- SrCaAl in Cmcm: r²SCAN net magnetization 0.13 μB/atom